DFT results

DFT (PBE) gives the (001) surface of BaOs2Si2 (I4/mmm) a work function of 1.48 eV. r2SCAN meta-GGA gives the (211) surface of cubic Ac2NiCu (Fm-3m) (spin polarization neglected) a work function of 2.65 eV. r2SCAN+rVV10 gives the (001) surface of tetragonal SrRhGa (P4/nmm) a work function of 2.44 eV. r2SCAN meta-GGA predicts that the (001) surface of ThCr2Si2-type BaCo2As2 (I4/mmm) (spin polarization neglected) has a work function of 1.79 eV. DFT (PBE) predicts that the (11-21) surface of AlB2-type CaB2 has a work function of 2.25 eV. r2SCAN+rVV10 gives the (110) surface of monoclinic IrCuAs4 (P2/m) a work function of 5.01 eV. r2SCAN+rVV10 predicts that the (001) surface of tetragonal LaRuP (P4/nmm) has a work function of 2.78 eV. r2SCAN meta-GGA gives the (210) surface of HT-TiPtGe (Pnma) a work function of 4.59 eV. r2SCAN+rVV10 predicts that the (100) surface of ZrAs (Fm-3m) has a work function of 3.82 eV. r2SCAN meta-GGA gives the (001) surface of CsBaPd4As4 (P4/mmm) a work function of 1.19 eV. DFT (PBE) gives the (112) surface of tetragonal La5Si3 (I4/mcm) a work function of 2.53 eV. r2SCAN meta-GGA predicts that the (10-10) surface of hexagonal ThBe2 (P6/mmm) has a work function of 2.76 eV. r2SCAN meta-GGA gives the (110) surface of Heusler Rh2ZrSn (Fm-3m) a work function of 4.04 eV. r2SCAN meta-GGA gives the (100) surface of orthorhombic Sr2PdAs2 (Immm) a work function of 2.01 eV. r2SCAN+rVV10 gives the (100) surface of B1 YS a work function of 2.32 eV. r2SCAN meta-GGA predicts that the (001) surface of tetragonal DyRuSi (P4/nmm) has a work function of 2.64 eV.